First-principles data

Sr2MgBr6 (P21/c) by r²SCAN+rVV10 -> E_form -2.19 eV per atom
Pt4PdFe (#123) by DFT (r2SCAN) -> E_form -0.16 eV per atom
BaGe(IO3)6 (R3) by DFT (r2SCAN) -> E_form -0.72 eV per atom
Al2Ga9Mg (#191) by DFT (r2SCAN) -> E_form 0.10 eV per atom
V2LiRbO6 (#15) by DFT (r2SCAN) -> E_form -2.52 eV per atom
C13H11N (#4) by r²SCAN+rVV10 -> E_form -0.02 eV per atom
C6H2BrF3 (#7) by r²SCAN+rVV10 -> E_form -0.48 eV per atom
Ba2GeAsP (#11) by r²SCAN+rVV10 -> E_form -1.00 eV per atom
Rh4FeHf5 (#123) by DFT (r2SCAN) -> E_form -0.75 eV per atom
Cu2Pd9Ti (#123) by DFT (r2SCAN) -> E_form -0.27 eV per atom
InZnAg5 (#123) by DFT (r2SCAN) -> E_form 0.04 eV per atom
Cr2NiAg2S6 (#12) by DFT (r2SCAN) -> E_form -0.59 eV per atom
KNiAsO4·H2O (#31) by r²SCAN+U -> E_form -1.50 eV per atom
SrAg9Sn2 (R-3m) by DFT (r2SCAN) -> E_form -0.05 eV per atom
Mn4CrTa (#216) by DFT (r2SCAN) -> E_form 0.11 eV per atom
Pd2Rh2Fe5 (#12) by DFT (r2SCAN) -> E_form -0.05 eV per atom